Simulation summary

crystal, case, method, remark, result
the aqueous cleavage of the Si-N bond of Si(CH3)2(NH2)-NHSiH3 (a cluster model of SiCN) by H2F3⁻, "3 further explicit waters, etchant at 1 mol/L, an alternative to the lowest path found, associative path", ωB97M-V/C-PCM//B3LYP-D4, this method missed its lab check; ωB97M-V's Si-N barriers are far below those from measured etch rates, Gibbs energy barrier at 25 °C (largest rise from the reactants or any minimum reached first) 68.3 kJ/mol
"the aqueous cleavage of the Si-H bond of Si-H at a corner of a ten-atom cage cut from silicon and capped with H, as on a (111) face (a cluster model of silicon) by HF2⁻ with NH4⁺", "3 further explicit waters, etchant at 1 mol/L, its parts already together, an alternative to the lowest path found, associative path", r²SCAN-D4/SMD//B3LYP-D4, this method missed its lab check, Gibbs energy barrier at 25 °C (largest rise from the reactants or any minimum reached first) 113.0 kJ/mol
the aqueous cleavage of the Si-Si bond of Si(OH)3-Si(GeH3)3 (a cluster model of SiGe) by water, "3 further explicit waters, in pure water, direct path with no adduct", ωB97M-V/C-PCM//B3LYP-D4, this method missed its lab check, "Gibbs energy barrier at 25 °C (largest rise from the reactants or any minimum reached first) 88.2 kJ/mol; log10 of the Eyring rate per bond in s⁻¹ (25 °C, in pure water) -2.7"
the aqueous cleavage of the Si-N bond of Si(OH)3-NHSiF3 (a cluster model of silicon nitride) by water (helped by H3PO4), "3 further explicit waters, etchant at 1 mol/L, associative path", PBE0-D3(BJ)/SMD//B3LYP-D4, this method missed its lab check; ωB97M-V's Si-N barriers are far below those from measured etch rates, "Gibbs energy barrier at 25 °C (largest rise from the reactants or any minimum reached first) 71.5 kJ/mol; log10 of the Eyring rate per bond in s⁻¹ (25 °C, 1 mol/L of etchant) 0.3"